{"compound": "α-cristobalite SiO2(101) with 4.9 single silanols per nm²", "system": "band of the Si-O stretch of OH bonded to Si (mixed with the motion of the slab's own bonds; 2 modes per cell) at the reacting site before the step O-HfI3* + NH3 → O-HfI2(NH2)* + HI (earlier: HfI4 binds at O-H and loses I as HI), 1.6 nm² cell", "method": "rev-vdW-DF2", "remark": "not checked against measurements", "infrared intensity (per cell, field normal to the surface) [km/mol]": 12}